DFT results

Rb2Cs2Au8As3P [C222] | DFT-HSE06 (remark: doubtful: it includes the strain energy of another functional's geometry) | energy of mixing from RbCsAu4P2 and RbCsAu4As2 in the I-4m2 structure: 0.676 meV/atom
RbCsAu4AsP [F222] | vdW-DF-cx (remark: doubtful: it includes the strain energy of another functional's geometry) | energy of mixing from RbCsAu4P2 and RbCsAu4As2 in the I-4m2 structure: -1.043 meV/atom